Computed values

r2SCAN run on strontium ruthenium hydride Sr2RuH6 in Fm-3m, #225 finished: frequency ω of the strongest infrared-active mode = 1498 1/cm, infrared intensity I_IR of the strongest IR-active phonon = 4900 km/mol, total infrared absorption intensity = 5778 km/mol, wavenumber of the highest-lying longitudinal polar phonon = 1561 1/cm
r2SCAN run on half-Heusler CoTiAs finished: frequency ω of the strongest infrared-active mode = 289 1/cm, infrared intensity I_IR of the strongest IR-active phonon = 1927 km/mol, total infrared absorption intensity = 2177 km/mol, wavenumber of the highest-lying longitudinal polar phonon = 361 1/cm
r2SCAN and PBEsol+U run on VLa4OSe6 in P6_3mc, #186 finished: frequency ω of the strongest infrared-active mode = 335 1/cm, infrared intensity I_IR of the strongest IR-active phonon = 1493 km/mol, total infrared absorption intensity = 5516 km/mol, wavenumber of the highest-lying longitudinal polar phonon = 367 1/cm
r2SCAN run on Na2UTeO7 in Ama2 finished: frequency ω of the strongest infrared-active mode = 665 1/cm, infrared intensity I_IR of the strongest IR-active phonon = 1079 km/mol, total infrared absorption intensity = 8229 km/mol, wavenumber of the highest-lying longitudinal polar phonon = 852 1/cm